First-principles data

Task: estimate the rVV10 result for C4H6Cl10Ge4 [P-1].
Answer: conduction-band effective mass 1.56 mₑ

Task: estimate the DFT-r2SCAN result for Na4HClBr2 [P2/m].
Answer: conduction-band effective mass 0.59 mₑ

Q: What does rVV10 give for tetragonal CHN [I4mm] (at 2 GPa)?
A: The conduction-band effective mass is 1.38 mₑ.

Task: estimate the DFT (LDA) result for BaPdS2 [Cmcm] (-3% biaxial strain in the (001) plane, other dimensions held).
Answer: conduction-band effective mass 0.53 mₑ

Q: What does DFT-PBEsol give for K2PbCl4 [C2/m]?
A: The conduction-band effective mass is 0.75 mₑ.

Q: What does DFT-r2SCAN give for Mg2PbZn2Te5 [R3m]?
A: The conduction-band effective mass is 0.78 mₑ.

Task: estimate the TASK result for Na3VTe4 [P-43m].
Answer: conduction-band effective mass 3.52 mₑ

Q: What does DFT-r2SCAN give for B7NP6 [I-4m2] (+3% biaxial strain in the (001) plane, other dimensions held)?
A: The conduction-band effective mass is 0.35 mₑ.

Q: What does HSE06+D3 give for COTe [R3m]?
A: The conduction-band effective mass is 1.14 mₑ.

Q: What does vdW-DF give for Mg5Hg2Se3Te4 [R3m]?
A: The conduction-band effective mass is 0.11 mₑ.

Q: What does DFT-PBEsol give for SrB2O4 [Cccm] (on the lattice of CaB2O4)?
A: The conduction-band effective mass is 0.88 mₑ.

Q: What does DFT-HSE06 give for Mo2O2ICl7 [P1]?
A: The conduction-band effective mass is 1.48 mₑ.

Q: What does HSE06+D3(BJ) give for C16H16N2Se4 [P-1]?
A: The conduction-band effective mass is 1.92 mₑ.

Q: What does DFT (LDA) give for Ca2GeO4 [Ama2]?
A: The conduction-band effective mass is 0.42 mₑ.

Q: What does M06-SX give for ZrFe2Ge [Fm-3m]?
A: The conduction-band effective mass is 0.51 mₑ.

Task: estimate the DFT-HSE06 result for RbMg4Sb3 [P4/mmm] (-1% uniaxial strain along [001]).
Answer: conduction-band effective mass 0.36 mₑ

Task: estimate the DFT-HSE06 result for beta-WO3 [Pbcn] (+3.6% uniaxial strain along [001]) (remark: doubtful).
Answer: conduction-band effective mass 0.40 mₑ
In the lab, unstrained WO3 (P21/c) shows an electron mass of 0.9 m_e (298 K, approximate value).

Q: What does rev-vdW-DF2 give for InTeBr [C2/m]?
A: The conduction-band effective mass is 0.62 mₑ.

Task: estimate the DFT-HSE06 result for LiScPb2O6 [R3].
Answer: conduction-band effective mass 0.39 mₑ

Task: estimate the AM05 result for LaLuO3 [P3m1] (+0.75% uniaxial strain along [11-20]) (remark: doubtful).
Answer: conduction-band effective mass 1.10 mₑ

Q: What does rVV10 give for C4H10F4GeS2 [P21/c] (at 3 GPa) (remark: doubtful: two programs disagree under rVV10)?
A: The conduction-band effective mass is 3.57 mₑ.

Q: What does DFT (LDA) give for alpha-O [C2/m] (at 4.5 GPa)?
A: The conduction-band effective mass is 1.67 mₑ.

Task: estimate the DFT-r2SCAN result for MgZn3STe3 [Amm2] (+2% uniaxial strain along [100], other dimensions held).
Answer: conduction-band effective mass 0.15 mₑ

Task: estimate the DFT-PBEsol result for YSbO4 [I41/amd].
Answer: conduction-band effective mass 0.38 mₑ